At the DFT (r2SCAN) level, SnTi$_3$O$_7$(001) surface (P2$_1$/m, #11) shows a specific surface energy of 0.63 J/m².

According to DFT (r2SCAN), CdHg$_5$S$_6$(10$\bar{1}$0) surface (P31m, #157) has a specific surface energy of 0.17 J/m².